Simulation summary

Task: estimate the r2SCAN+rVV10 result for ilmenite-type SmAlO3 (stress-free, space group R-3) (remark: not checked against measurements; the ilmenite-type cell's phonons weren't tested).
Answer: length of the shortest cell axis 5.245 angstrom, intermediate lattice parameter 5.245 angstrom, maximum lattice parameter 14.706 angstrom, Vf.u. 58.39 Å3 and largest displacement magnitude u_max from ideal positions 0.15 angstrom

Task: estimate the r2SCAN+rVV10 result for the hexagonal 4H polymorph of SrTiO3 (stress-free, space group Cmc21) (remark: not checked against measurements; the 4H hexagonal cell's phonons weren't tested).
Answer: length of the shortest cell axis 5.547 angstrom, intermediate lattice parameter 5.585 angstrom, maximum lattice parameter 9.363 angstrom, Vf.u. 62.94 Å3 and largest displacement magnitude u_max from ideal positions 0.43 angstrom

Task: estimate the r2SCAN+rVV10 result for B-substituted, oxygen-deficient TiO2 (α-PbO2 type, 2 Ti replaced and 1 O removed per 16 f.u.) (minimum-energy configuration among those examined, symmetry P1, at zero applied stress) (remark: not checked against measurements; the α-PbO2-type cell's phonons weren't tested).
Answer: length of the shortest cell axis 4.584 angstrom, intermediate lattice parameter 4.847 angstrom, maximum lattice parameter 5.465 angstrom, Vf.u. 30.35 Å3 and largest displacement magnitude u_max from ideal positions 1.12 angstrom

Task: estimate the r2SCAN+rVV10 result for the hexagonal 4H polymorph of CdTiO3 (stress-free, space group Cc) (remark: not checked against measurements; the 4H hexagonal cell's phonons weren't tested).
Answer: length of the shortest cell axis 5.393 angstrom, intermediate lattice parameter 5.404 angstrom, maximum lattice parameter 9.429 angstrom, Vf.u. 59.45 Å3 and largest displacement magnitude u_max from ideal positions 1.02 angstrom

Task: estimate the r2SCAN+rVV10 result for the defect pyrochlore phase of PbTiO3 (stress-free, space group Cc) (remark: not checked against measurements; the defect-pyrochlore cell's phonons weren't tested).
Answer: length of the shortest cell axis 9.508 angstrom, intermediate lattice parameter 10.912 angstrom, maximum lattice parameter 11.275 angstrom, Vf.u. 73.02 Å3 and largest displacement magnitude u_max from ideal positions 1.79 angstrom

Q: What does r2SCAN+rVV10 give for brookite TiO2 with 3 Hf for Ti in 8 formula units (one quasi-random cell, stress-free, space group P1) (remark: not checked against measurements; the brookite cell's phonons weren't tested)?
A: The length of the shortest cell axis is 5.245 angstrom, the intermediate lattice parameter is 5.551 angstrom, the maximum lattice parameter is 9.460 angstrom, the Vf.u. is 34.43 Å3 and the largest displacement magnitude u_max from ideal positions is 0.20 angstrom.

Q: What does r2SCAN+rVV10 give for 4H hexagonal CdHfO3 (stress-free, space group P1) (remark: not checked against measurements; the 4H hexagonal cell's phonons weren't tested)?
A: The length of the shortest cell axis is 5.607 angstrom, the intermediate lattice parameter is 5.613 angstrom, the maximum lattice parameter is 10.101 angstrom, the Vf.u. is 69.12 Å3 and the largest displacement magnitude u_max from ideal positions is 3.41 angstrom.

Task: estimate the r2SCAN+rVV10 result for Y/Cl co-substituted anatase TiO2 with 1 Y on the Ti sublattice and 1 Cl on the O sublattice per 8 f.u. (most stable ordering identified (Cm), optimized at zero stress) (remark: not checked against measurements).
Answer: length of the shortest cell axis 3.849 angstrom, intermediate lattice parameter 3.851 angstrom, maximum lattice parameter 9.984 angstrom, Vf.u. 36.93 Å3 and largest displacement magnitude u_max from ideal positions 1.09 angstrom

Q: What does r2SCAN+rVV10 give for the 12-formula-unit anatase TiO2 cell containing 2 B_Ti and 1 oxygen vacancy (V_O) (minimum-energy configuration among those examined, symmetry P1, at zero applied stress) (remark: not checked against measurements)?
A: The length of the shortest cell axis is 3.779 angstrom, the intermediate lattice parameter is 3.795 angstrom, the maximum lattice parameter is 9.544 angstrom, the Vf.u. is 34.20 Å3 and the largest displacement magnitude u_max from ideal positions is 1.17 angstrom.

Q: What does r2SCAN+rVV10 give for α-PbO2-type TiO2 with 1 Y for Ti and 1 Ta for Ti in 8 formula units (lowest arrangement found, stress-free, space group C2) (remark: not checked against measurements; the α-PbO2-type cell is partly reconstructed; the α-PbO2-type cell's phonons weren't tested)?
A: The length of the shortest cell axis is 4.645 angstrom, the intermediate lattice parameter is 4.975 angstrom, the maximum lattice parameter is 5.421 angstrom, the Vf.u. is 31.26 Å3 and the largest displacement magnitude u_max from ideal positions is 0.69 angstrom.

Task: estimate the r2SCAN+rVV10 result for anatase TiO2 with 3 Ge for Ti in 8 formula units (one quasi-random cell, stress-free, space group P2) (remark: not checked against measurements).
Answer: length of the shortest cell axis 3.739 angstrom, intermediate lattice parameter 3.739 angstrom, maximum lattice parameter 9.429 angstrom, Vf.u. 32.96 Å3 and largest displacement magnitude u_max from ideal positions 0.09 angstrom

Task: estimate the r2SCAN+rVV10 result for TiO2 (brookite, 2 Si in place of Ti per 8 f.u. cell) (one quasi-random cell, stress-free, space group Pc) (remark: not checked against measurements; the brookite cell's phonons weren't tested).
Answer: length of the shortest cell axis 5.030 angstrom, intermediate lattice parameter 5.311 angstrom, maximum lattice parameter 8.948 angstrom, Vf.u. 29.88 Å3 and largest displacement magnitude u_max from ideal positions 0.16 angstrom

Q: What does r2SCAN+rVV10 give for the hexagonal 4H polymorph of CaHfO3 (P31c, cell relaxed at zero pressure) (remark: not checked against measurements; the 4H hexagonal cell's phonons weren't tested)?
A: The length of the shortest cell axis is 5.635 angstrom, the intermediate lattice parameter is 5.635 angstrom, the maximum lattice parameter is 10.011 angstrom, the Vf.u. is 68.83 Å3 and the largest displacement magnitude u_max from ideal positions is 1.23 angstrom.

Q: What does r2SCAN+rVV10 give for TiO2 (brookite, 5 Zr in place of Ti per 8 f.u. cell) (one quasirandom arrangement, vanishing stress tensor, sp. gr. P1) (remark: not checked against measurements; the brookite cell's phonons weren't tested)?
A: The length of the shortest cell axis is 5.353 angstrom, the intermediate lattice parameter is 5.645 angstrom, the maximum lattice parameter is 9.719 angstrom, the Vf.u. is 36.71 Å3 and the largest displacement magnitude u_max from ideal positions is 0.21 angstrom.

Task: estimate the r2SCAN+rVV10 result for TiO2:Zn,F (α-PbO2 structure, 1 Zn_Ti and 2 F_O per cell of 8 f.u.) (minimum-energy configuration among those examined, symmetry P1, at zero applied stress) (remark: not checked against measurements; the α-PbO2-type cell's phonons weren't tested).
Answer: length of the shortest cell axis 4.557 angstrom, intermediate lattice parameter 4.939 angstrom, maximum lattice parameter 5.520 angstrom, Vf.u. 31.06 Å3 and largest displacement magnitude u_max from ideal positions 0.21 angstrom

Task: estimate the r2SCAN+rVV10 result for defect-pyrochlore PbZrO3 (stress-free, space group Ima2) (remark: not checked against measurements; the defect-pyrochlore cell's phonons weren't tested).
Answer: length of the shortest cell axis 10.934 angstrom, intermediate lattice parameter 10.934 angstrom, maximum lattice parameter 11.191 angstrom, Vf.u. 83.61 Å3 and largest displacement magnitude u_max from ideal positions 2.16 angstrom

Q: What does r2SCAN+rVV10 give for α-PbO2-type TiO2 with 2 Sc for Ti and 1 O vacancy in 16 formula units (lowest arrangement found, stress-free, space group P1) (remark: not checked against measurements; the α-PbO2-type cell's phonons weren't tested)?
A: The length of the shortest cell axis is 4.586 angstrom, the intermediate lattice parameter is 4.949 angstrom, the maximum lattice parameter is 5.506 angstrom, the Vf.u. is 31.24 Å3 and the largest displacement magnitude u_max from ideal positions is 0.35 angstrom.

Task: estimate the r2SCAN+rVV10 result for (Y, Sb) co-doped TiO2 in the α-PbO2 structure (1 Y and 1 Sb on Ti sites per 8 f.u.) (minimum-energy configuration among those examined, symmetry C2, at zero applied stress) (remark: not checked against measurements; the α-PbO2-type cell's phonons weren't tested).
Answer: length of the shortest cell axis 4.663 angstrom, intermediate lattice parameter 4.992 angstrom, maximum lattice parameter 5.567 angstrom, Vf.u. 32.40 Å3 and largest displacement magnitude u_max from ideal positions 0.34 angstrom

Task: estimate the r2SCAN+rVV10 result for anatase TiO2 with 1 Sb for Ti and 1 N for O in 8 formula units (lowest arrangement found, stress-free, space group Cm) (remark: not checked against measurements).
Answer: length of the shortest cell axis 3.790 angstrom, intermediate lattice parameter 3.805 angstrom, maximum lattice parameter 9.658 angstrom, Vf.u. 34.83 Å3 and largest displacement magnitude u_max from ideal positions 0.10 angstrom

Q: What does r2SCAN+rVV10 give for anatase TiO2 with 2 La for Ti and 1 O vacancy in 16 formula units (lowest arrangement found, stress-free, space group P1) (remark: not checked against measurements; the anatase cell is partly reconstructed)?
A: The length of the shortest cell axis is 3.783 angstrom, the intermediate lattice parameter is 3.845 angstrom, the maximum lattice parameter is 9.714 angstrom, the Vf.u. is 35.32 Å3 and the largest displacement magnitude u_max from ideal positions is 1.59 angstrom.

Task: estimate the r2SCAN+rVV10 result for the defect pyrochlore phase of BaSnO3 (stress-free, space group Fd-3m) (remark: not checked against measurements; the defect-pyrochlore cell's phonons weren't tested).
Answer: length of the shortest cell axis 10.799 angstrom, intermediate lattice parameter 10.799 angstrom, maximum lattice parameter 10.799 angstrom, Vf.u. 78.71 Å3 and largest displacement magnitude u_max from ideal positions 0.13 angstrom

Task: estimate the r2SCAN+rVV10 result for the anatase polymorph of TiO2 doped substitutionally with 1 Pb (for Ti) and interstitially with 2 H per 8 formula units (minimum-energy configuration among those examined, symmetry P2, at zero applied stress) (remark: not checked against measurements).
Answer: length of the shortest cell axis 3.753 angstrom, intermediate lattice parameter 3.753 angstrom, maximum lattice parameter 10.703 angstrom, Vf.u. 37.67 Å3 and largest displacement magnitude u_max from ideal positions 1.01 angstrom

Task: estimate the r2SCAN+rVV10 result for the hexagonal 4H polymorph of NaNbO3 (stress-free, space group Cc) (remark: not checked against measurements; functionals give different forms of the 4H hexagonal cell; the 4H hexagonal cell's phonons weren't tested).
Answer: length of the shortest cell axis 5.634 angstrom, intermediate lattice parameter 5.634 angstrom, maximum lattice parameter 9.703 angstrom, Vf.u. 65.66 Å3 and largest displacement magnitude u_max from ideal positions 1.16 angstrom

Q: What does r2SCAN+rVV10 give for α-PbO2-type TiO2 with 2 Y for Ti and 1 O vacancy in 12 formula units (lowest arrangement found, stress-free, space group P1) (remark: not checked against measurements; the α-PbO2-type cell is partly reconstructed; the α-PbO2-type cell's phonons weren't tested)?
A: The length of the shortest cell axis is 4.645 angstrom, the intermediate lattice parameter is 5.035 angstrom, the maximum lattice parameter is 5.580 angstrom, the Vf.u. is 32.58 Å3 and the largest displacement magnitude u_max from ideal positions is 0.72 angstrom.

Q: What does r2SCAN+rVV10 give for TiO2 (brookite, 4 Sn in place of Ti per 8 f.u. cell) (one quasirandom arrangement, vanishing stress tensor, sp. gr. P1) (remark: not checked against measurements; the brookite cell's phonons weren't tested)?
A: The length of the shortest cell axis is 5.306 angstrom, the intermediate lattice parameter is 5.575 angstrom, the maximum lattice parameter is 9.425 angstrom, the Vf.u. is 34.84 Å3 and the largest displacement magnitude u_max from ideal positions is 0.17 angstrom.

Q: What does r2SCAN+rVV10 give for (Ga, Ta) co-doped TiO2 in the α-PbO2 structure (1 Ga and 1 Ta on Ti sites per 16 f.u.) (minimum-energy configuration among those examined, symmetry C2, at zero applied stress) (remark: not checked against measurements; the α-PbO2-type cell's phonons weren't tested)?
A: The length of the shortest cell axis is 4.545 angstrom, the intermediate lattice parameter is 4.898 angstrom, the maximum lattice parameter is 5.506 angstrom, the Vf.u. is 30.64 Å3 and the largest displacement magnitude u_max from ideal positions is 0.12 angstrom.

Q: What does r2SCAN+rVV10 give for TiO2:La,F (α-PbO2 structure, 2 La_Ti and 2 F_O per cell of 8 f.u.) (most stable ordering identified (P-1), optimized at zero stress) (remark: not checked against measurements; the α-PbO2-type cell is partly reconstructed; the α-PbO2-type cell's phonons weren't tested)?
A: The length of the shortest cell axis is 4.749 angstrom, the intermediate lattice parameter is 5.173 angstrom, the maximum lattice parameter is 5.741 angstrom, the Vf.u. is 35.14 Å3 and the largest displacement magnitude u_max from ideal positions is 0.69 angstrom.

Q: What does r2SCAN+rVV10 give for anatase TiO2 with 4 interstitial H and 1 Ti vacancy in 16 formula units (lowest arrangement found, stress-free, space group P-4) (remark: not checked against measurements)?
A: The length of the shortest cell axis is 3.773 angstrom, the intermediate lattice parameter is 3.773 angstrom, the maximum lattice parameter is 9.562 angstrom, the Vf.u. is 34.03 Å3 and the largest displacement magnitude u_max from ideal positions is 0.79 angstrom.

Q: What does r2SCAN+rVV10 give for the anatase polymorph of TiO2 doped substitutionally with 2 In (for Ti) and interstitially with 2 Li per 8 formula units (minimum-energy configuration among those examined, symmetry P1, at zero applied stress) (remark: not checked against measurements)?
A: The length of the shortest cell axis is 3.896 angstrom, the intermediate lattice parameter is 3.944 angstrom, the maximum lattice parameter is 9.666 angstrom, the Vf.u. is 37.13 Å3 and the largest displacement magnitude u_max from ideal positions is 0.45 angstrom.

Q: What does r2SCAN+rVV10 give for brookite TiO2 with 5 Hf for Ti in 8 formula units (one quasi-random cell, stress-free, space group P1) (remark: not checked against measurements; the brookite cell's phonons weren't tested)?
A: The length of the shortest cell axis is 5.350 angstrom, the intermediate lattice parameter is 5.626 angstrom, the maximum lattice parameter is 9.613 angstrom, the Vf.u. is 36.17 Å3 and the largest displacement magnitude u_max from ideal positions is 0.18 angstrom.